Computed values

Formula; Symmetry; Theory; Maximum sphere-projected spin moment [Bohr magnetons]
monoclinic Cs₂US₃; C2/m; r2SCAN+rVV10; 1.92